At the HSE06+D3 level, C7H8O2Te (P-1) (uniaxial strain ∥ [010]: -1.5%) shows a volume of 11.0 Å³ per atom. According to TM, RbTlSc2S4 (P-6m2) has a volume of 23.3 Å³ per atom.